- V_O carrying 2 extra F atoms near the amorphous HfO<sub>2</sub>/single-layer MoS<sub>2</sub> interface, 1.1 Å into the a-HfO<sub>2</sub> from interface 1: HISS (remark: one site in one model; the defect moves or rebonds away from this site; a lower structure may be missing; not checked against measurements) passivation reaction energy (negative = exothermic) with F<sub>2</sub> molecules as the reservoir, E<sub>F</sub> at mid-gap of monolayer MoS<sub>2</sub> -6.16 eV, passivation reaction energy (negative if exothermic) from 2 HF, releasing H2 (Fermi level at mid-gap of monolayer MoS2) -0.08 eV
- V_O–2F complex near the HfO<sub>2</sub>/Ge(001) interface, a-HfO<sub>2</sub> region, 0.4 Å from interface 1 (top face of Ge(001) facing HfO<sub>2</sub>): DFT (r2SCAN) (remark: one site in one model; includes a wider rearrangement of the stack; not checked against measurements) passivation reaction energy referenced to molecular F<sub>2</sub> (E<sub>F</sub> at Ge mid-gap, negative = exothermic) -8.74 eV, passivation reaction energy (negative if exothermic) from 2 HF, releasing H2 (Fermi level at mid-gap of Ge) -3.10 eV